When In on Si's site near the interface of amorphous SiO2 on amorphous InGaZnO4 (2.1 Å into the amorphous SiO2 from interface 1, at a site bonded to 4 O) is calculated with HISS (remark: one site in one model; includes a wider rearrangement of the stack; involves a charge at which the stack's own anions bond to each other; not converged with the cell's size; its depth differs with its charge; the same calculation in HSE06 missed its lab check), the trap energy E_T − E_V for the +1/-1 transition, with respect to the a-InGaZnO4 valence band is 1.76 eV.
We ran TASK on N_O + F near the interface of amorphous Al2O3 on amorphous InGaZnO4 (z = 2.5 Å into amorphous InGaZnO4, with z = 0 at interface 1) (remark: one site in one model; a metastable level in HSE06; the glass itself may hold the carrier; includes a wider rearrangement of the stack; the same calculation in HSE06 missed its lab check) and found that its trap energy E_T − E_V for the +3/+2 transition, with respect to the a-InGaZnO4 valence band is 2.13 eV.